{"formula": "amorphous InGaZnO4 of low density (5.24 g/cm³)", "case": "O atom (bonded to 1 In and 2 Ga; 3.82 Å from the defect) at interstitial H (charge +1; as a hydroxyl; nearest metals Ga at 2.4 Å, In at 2.6 Å, Zn at 3.2 Å, Zn at 3.4 Å and Ga at 3.8 Å)", "xc": "r2SCAN meta-GGA", "remark": "such values missed their lab check; a learned potential made the glass; the structure isn't a minimum in HSE06", "oxygen-17 quadrupolar coupling C_Q [MHz]": 6.26, "asymmetry parameter η of the electric field gradient tensor": 0.44}